ordered Cd$_{0.25}$Zn$_{0.75}$O [Cm] by GLLB-SC => hole eff. mass (directional harmonic avg.) 0.617 m₀
lead aluminum zirconium oxide PbAl$_{2}$ZrO$_{6}$ [P4/mmm], with the lattice vectors of BaAl$_{2}$ZrO$_{6}$ by r²SCAN (remark: doubtful) => hole eff. mass (directional harmonic avg.) 0.738 m₀
Ba2ZrPbO6 [Fm-3m], -1% biaxial strain in the (001) plane by PBE (remark: doubtful) => hole eff. mass (directional harmonic avg.) 1.282 m₀
ordered In$_{0.75}$Ga$_{0.25}$Te$_{0.25}$Se$_{0.75}$ [P3m1] by PBEsol+D3(BJ) (remark: doubtful: the gap is so narrow that the bands may be inverted) => hole eff. mass (directional harmonic avg.) 0.086 m₀